When a surface Ir atom (bonded to 9 Ir, and to C of the adsorbate; 0.2 Å above the adsorbate-free surface's top heavy atom; one of 2 alike) beside the adsorbed product of the step W(CO)5* → W(CO)4* + CO* (earlier: W(CO)6 dissociates at its bond to CO) on clean Ir(111) surface (coverage 0.98 per nm²) is calculated with r2SCAN+rVV10 (remark: the product may have lower forms), the Ir-Ir bond length (min) is 2.72 Å, the longest Ir-Ir bond distance is 2.86 Å and the Ir–C(ads) bond length is 1.83 Å.